Simulation summary

Within GAM, Ti3Mn2Fe in P4/mmm (+3% biaxial strain in the (001) plane) (remark: doubtful) is found to have a magnetization M of 0.63 Bohr magnetons per atom.

rhombohedral MnPd3 in R-3m, No. 166 was studied in BEEF-vdW, where its magnetization M equals 1.17 Bohr magnetons per atom.